At the DFT-LDA level, the (100) surface of Pd7CuP2 in I4/mmm (3.9 Å film) shows a work function of 5.04 eV. At the r2SCAN meta-GGA level, a neutral Sc-on-Zn antisite (site 1 of 3) in Sc4IrZn3 in P4/mmm (32-atom cell) shows an electronic DOS in a window of about ±0.4 eV centered on the Fermi energy of 0.742 states/eV per atom. At the r2SCAN meta-GGA level, the point defect Re_Co in hexagonal Co3Si in #194 (substituted fraction x = 1/18) shows an electronic DOS in a window of about ±0.4 eV centered on the Fermi energy of 1.052 states/eV per atom. At the MACE-MPA-0 (machine-learned potential) level, CoCuAl2 in Cmme shows a polycrystalline shear modulus in the Voigt-Reuss-Hill approximation of 81.86 GPa, a VRH-averaged elastic modulus E of 208.4 GPa, a Poisson's ratio νH in the Hill approximation of 0.273, an isotropic aggregate VP of 6.655 km s⁻¹, an aggregate shear-wave velocity VS of 3.718 km s⁻¹ and a Debye temperature derived from elastic moduli of 532.9 K. According to DFT (PBEsol), the (100) face of monoclinic Cu2Ru3O8 in #12 (film 14.1 angstroms in thickness) (remark: doubtful) has a surface energy per unit area of 0.34 J m⁻². At the r2SCAN meta-GGA level, Cs4RhO4 in C2/m shows a max. atomic spin moment ms of 1.467 μ_B. According to r2SCAN meta-GGA, the (10-10) face of hexagonal CaCuAs in #189 (film 5.8 angstroms in thickness) has an average nearest-neighbor distance ⟨dNN⟩ of 2.639 Å, a distance between the top and bottom atomic planes of the slab of 4.988 Å and a shortest interatomic distance d_min of 2.428 Å. According to DFT (PBEsol), the point defect Zr_Ti (3-fold site) in rhombohedral Ti8SiC3 in #166 (substituted fraction x = 1/16) has an electronic DOS in a window of about ±0.4 eV centered on the Fermi energy of 0.685 states/eV per atom.